Simulation summary

Task: estimate the r2SCAN with HSE06 band edges result for MoRh3/CdZnTe2(001) (remark: this method failed its lab check).
Answer: n-type Schottky barrier height 1.28 eV and p-type Schottky barrier height 0.19 eV

Task: estimate the r2SCAN with HSE06 band edges result for Zr5Ge3/Si(100).
Answer: n-type Schottky barrier height 0.37 eV and p-type Schottky barrier height 0.75 eV

Q: What does r2SCAN with HSE06 band edges give for Pd5B2 on β-Ga2O3(100) (remark: this method failed its lab check)?
A: The n-type Schottky barrier height is 0.58 eV and the p-type Schottky barrier height is 3.61 eV.

Task: estimate the r2SCAN+rVV10 with HSE06 band edges result for a film of Pd(001) on LiGaO2(010) (β-NaFeO2 structure).
Answer: n-type Schottky barrier height 2.13 eV

Task: estimate the r2SCAN with HSE06 band edges result for NbCo2/c-BN(001) (remark: this method failed its lab check).
Answer: n-type Schottky barrier height 3.56 eV and p-type Schottky barrier height 2.22 eV

Q: What does r2SCAN with HSE06 band edges give for Sb on AlSb(110) (remark: this method failed a lab check: a barrier's change between two contacts on one III–V crystal; this method failed a lab check: a barrier's change between two nitrides or other such compounds on Si or Ge)?
A: The n-type Schottky barrier height is 0.91 eV and the p-type Schottky barrier height is 0.66 eV.

Task: estimate the r2SCAN with HSE06 band edges result for TaB/InAlAs2(110) (remark: this method failed its lab check).
Answer: n-type Schottky barrier height 0.43 eV and p-type Schottky barrier height 0.93 eV

Q: What does r2SCAN with HSE06 band edges give for RhGa/BP(001) (remark: this method failed its lab check)?
A: The n-type Schottky barrier height is 1.44 eV and the p-type Schottky barrier height is 0.51 eV.

Task: estimate the r2SCAN+rVV10 with HSE06 band edges result for SiO2(101) (P4_12_12) covered by Au(111) (Fm-3m) (remark: this method failed a lab check: a barrier's change between two metals on one substrate).
Answer: n-type Schottky barrier height 3.77 eV and p-type Schottky barrier height 3.79 eV
In the lab, Au on SiO2 (amorphous) shows a Schottky barrier for electrons of 3.94 eV (film, 298 K, photoemission).

Task: estimate the r2SCAN+rVV10 with HSE06 band edges result for CaF2(111) (Fm-3m) covered by V3Sn(111) (Pm-3n) (remark: this method failed a lab check: a barrier's change between two metals on one substrate).
Answer: n-type Schottky barrier height 2.42 eV and p-type Schottky barrier height 7.08 eV

Q: What does r2SCAN+rVV10 with HSE06 band edges give for SiO2(100) (I-42d) covered by NbGa3(101) (I4/mmm) (remark: this method failed a lab check: a barrier's change between two metals on one substrate)?
A: The n-type Schottky barrier height is 2.93 eV and the p-type Schottky barrier height is 4.89 eV.

Q: What does r2SCAN+rVV10 with HSE06 band edges give for BPO4(100) (I-4) covered by TaTe4(100) (P4/mcc) (remark: this method failed a lab check: a barrier's change between two metals on one substrate)?
A: The n-type Schottky barrier height is 2.44 eV and the p-type Schottky barrier height is 7.20 eV.